Calculated properties

We ran DFT-PBE on Ta$_3$MoSi$_4$ (Pm, monoclinic) and found that its crystal density is 10.25 g cm⁻³, its average nearest-neighbour interatomic distance is 2.534 Å, its unit cell dimension a is 4.913 Å, its cell length b is 3.993 Å, its cell parameter along the c axis is 6.202 Å and its lattice angle β of the conventional cell is 90.75 °.